{"compound": "Mo2CuAl9", "space_group": "P312", "method": "AM05", "computed band gap [eV]": 0.0}
{"compound": "ZnGa4P4S", "space_group": "R3m", "system": "ε_biax = +1% in the (11-20) plane", "method": "vdW-DF2", "volume [Å³ per atom]": 23}
{"compound": "ordered Sc0.5In0.5N", "space_group": "Amm2", "method": "PBEsol", "electron effective mass [electron masses]": 0.35}
{"compound": "CdB2PbO6", "space_group": "R-3", "method": "revPBE0", "computed smallest direct gap [eV]": 4.247, "shear modulus (Hill average) [GPa]": 50.98, "Young's modulus (Hill average) [GPa]": 134.8, "elastic constant C11 [GPa]": 247.0, "elastic constant C12 [GPa]": 110.0, "elastic constant C13 [GPa]": 84.32}
{"compound": "Pd2AuIn", "space_group": "P4/mmm", "method": "HISS", "bulk modulus [GPa]": 149}
{"compound": "Rb2TeO4", "space_group": "I4/mmm", "method": "HSE06", "formation energy [eV per atom]": -1.4}
{"compound": "AlNbO4", "space_group": "F-43m", "system": "pressurized to 8 GPa", "method": "PBEsol", "computed band gap [eV]": 5.2}
{"compound": "Cs2POF5", "space_group": "I4mm", "method": "HSE06", "computed band gap [eV]": 6.4}
{"compound": "HfZrSe2Te2", "space_group": "Pm", "method": "HSE06+D3(BJ)", "density of states within about 0.2 eV of the Fermi level [states/eV per atom]": 0.091}
{"compound": "fluorite CaF2", "system": "ε_biax = +2% in the (110) plane", "method": "HSE06", "computed band gap [eV]": 9.2, "experimental value": "unstrained CaF2 (fluorite, Fm-3m): band gap = 12.0 eV"}
{"compound": "Cd3SSeTe", "space_group": "Imm2", "method": "rev-vdW-DF2", "formation energy [eV per atom]": -0.5}
{"compound": "KCd2InSe4", "space_group": "I-42m", "method": "HSE06", "remark": "doubtful: it relaxed to a cell whose proportions differ from the given one's by over 8%", "volume [Å³ per atom]": 32}
{"compound": "Ag2HgSiS4", "space_group": "I-42m", "method": "r²SCAN+D4", "remark": "doubtful: it includes the strain energy of another functional's geometry", "formation energy [eV per atom]": -0.5}
{"compound": "Sr3Al2S6", "space_group": "I4/mmm", "method": "PBEsol", "bulk modulus [GPa]": 60}
{"compound": "Pt2ZrS4Te2", "space_group": "P3m1", "method": "r²SCAN+rVV10", "formation energy [eV per atom]": -0.8}
{"compound": "KAu", "space_group": "Fm-3m", "method": "TASK", "computed band gap [eV]": 4.2}
{"compound": "Mg2PtAg", "space_group": "Pmmm", "method": "MS-PBEl", "density of states within about 0.2 eV of the Fermi level [states/eV per atom]": 0.288, "mean Fermi velocity [10⁵ m/s]": 9.444}
{"compound": "CuPt-ordered InAlP2", "space_group": "R3m", "system": "-1% biaxial strain in the (0001) plane", "method": "SCAN+rVV10", "energy relative to the unstrained cell [meV/atom]": 2.752, "mean in-plane stress, positive in tension [GPa]": -1.795}
{"compound": "MgTiRuIr", "space_group": "F-43m", "system": "ε_biax = -2% in the (111) plane", "method": "r2SCAN", "volume [Å³ per atom]": 14}
{"compound": "Hf2Sn", "space_group": "Cmmm", "method": "r2SCAN", "lowest optical phonon at the zone centre (negative if imaginary) [cm⁻¹]": 88.67}
{"compound": "SrLaRu2Ge2", "space_group": "P4mm", "method": "PBEsol", "volume [Å³ per atom]": 22}
{"compound": "YLuO3", "space_group": "R32", "method": "DD-RSH-CAM", "computed band gap [eV]": 7.4}
{"compound": "FrBiN2", "space_group": "Fd-3m", "method": "HSE06", "volume [Å³ per atom]": 26}
{"compound": "HfSnO4", "space_group": "Cmmm", "system": "-0.75% biaxial strain in the (100) plane", "method": "r2SCAN", "energy relative to the unstrained cell [meV/atom]": 2.720, "mean in-plane stress, positive in tension [GPa]": -4.396}
{"compound": "GaAlO3", "space_group": "R3m", "system": "at 2 GPa", "method": "r²SCAN+D3(BJ)", "remark": "without LO-TO splitting", "highest zone-center phonon [cm⁻¹]": 796}
{"compound": "CrWPt2", "space_group": "C2/m", "method": "r2SCAN", "remark": "doubtful", "volume [Å³ per atom]": 15}
{"compound": "HfSn2S5Se", "space_group": "Cm", "system": "-4.5% [001] uniaxial strain", "method": "rVV10", "lowest optical phonon at the zone centre (negative if imaginary) [cm⁻¹]": 34.86}
{"compound": "Ta4FeCo", "space_group": "I422", "system": "strained +4.5% in shear between [110] and [001]", "method": "PBEsol", "lowest optical phonon at the zone centre (negative if imaginary) [cm⁻¹]": 91.97}
{"compound": "CsSnGaF6", "space_group": "P1", "system": "-2.4% uniaxial strain along [001]", "method": "r2SCAN", "remark": "doubtful; without LO-TO splitting", "highest zone-center phonon [cm⁻¹]": 571}
{"compound": "LaAgMo2O8", "space_group": "I-4", "system": "pressurized to 15 GPa", "method": "HSE06", "computed smallest direct gap [eV]": 3.361}
{"compound": "Mg2NiAu", "space_group": "Fm-3m", "system": "at the lattice parameters of Mg2NiCu", "method": "HSE06", "magnetic moment [μB per atom]": 0.0}
{"compound": "K6B2Sb3As", "space_group": "P1", "method": "SevenNet-l3i5 (machine-learned potential)", "formation energy [eV per atom]": -0.2}